| crystal | space group | experiment | functional | remark | ΔHf [eV atom⁻¹] |
|---|---|---|---|---|---|
| AlZr3 | P-6m2 | - | DFT (LDA) | - | -0.1 |
| scheelite zirconium germanate | - | - | DFT (LDA) | - | -3.0 |
| CdZnGe2P4 | I-4 | - | DFT-HSE06 | doubtful: it includes the strain energy of another functional's geometry | -0.2 |
| BaCa2LaCu | P4/mmm | - | MS-B86bl | doubtful: it includes the strain energy of another functional's geometry | 0.0 |
| TaMoGe2Si2 | C2/m | - | DFT-HSE06 | - | -0.3 |
| Ge6SSe3Te2 | Pmm2 | - | DFT-HSE06 | doubtful: it includes the strain energy of another functional's geometry | -0.1 |
| Y3ScS4 | Pm-3m | - | mBEEF | - | -2.1 |
| B19 CdAu | Pmma | CdAu (phase not stated): formation enthalpy = -9.28 kcal/mol (298.15 K) | PET-OMat-S (machine-learned potential) | - | -0.2 |
| CoWF6 | R-3 | - | DFT-HSE06 | - | -2.5 |
| Ta3V3N4 | P4mm | - | DFT (LDA) | doubtful: it includes the strain energy of another functional's geometry | -1.2 |
| LaInSeS | Pm | - | WC | - | -1.4 |
| Ga3AlSbAs3 | P3m1 | - | DFT-PBEsol | - | -0.3 |
| Hf5TiFe4Ni2 | I4/mmm | - | DFT-r2SCAN | - | -0.2 |
| Cd2Zn2Se3Te | R3m | - | DFT (LDA) | - | -0.5 |
| SrGa4Se7 | C2/c | - | DFT (LDA) | doubtful: it includes the strain energy of another functional's geometry | -0.7 |
| NaHF | C2/m | - | PET-MAD-S 1.6 (machine-learned potential) | - | -1.9 |
| GeSbSe3 | R-3 | - | optPBE-vdW | - | -0.3 |
| AgInSnS4 | I-4 | - | PET-OMat-S (machine-learned potential) | - | -0.4 |
| Rb2CdZrO4 | I-4 | - | DFT (LDA) | - | -2.2 |
| Al7P5As2 | R3m | - | DFT-r2SCAN | - | -0.7 |
| BaSbAuTe3 | P2_1/m | - | DFT-r2SCAN | - | -0.7 |
| PbGeAs2 | I-42d | - | optB86b-vdW | doubtful: it includes the strain energy of another functional's geometry | 0.1 |
| Sr2Rh3Sn | R-3m | - | r²SCAN+D3(BJ)-ATM+SOC | - | -0.5 |
| CaIr2SiGe | I4mm | - | DFT (LDA) | - | -0.8 |
| Ba3CaP4As4 | Cm | - | DFT-PBEsol | - | -0.7 |
| Zr2AuZn | Pmmm | - | DFT-PBEsol | - | -0.4 |
| TiRuZnSn | I-4m2 | - | OFR2 | - | -0.2 |
| TiRh2Li | P4/mmm | - | PET-MAD-S 1.6 (machine-learned potential) | - | -0.7 |
| ZnFe7N2 | I4/mmm | - | DFT-r2SCAN | - | 0.0 |
| Ba2Pb2As2O | I4/mmm | - | DFT-HSE06 | - | -1.0 |
| Zr2AlN | R-3m | - | SevenNet-0 (machine-learned potential) | - | -1.1 |
| Zr4AlGa | I422 | - | DFT-PBEsol | - | -0.4 |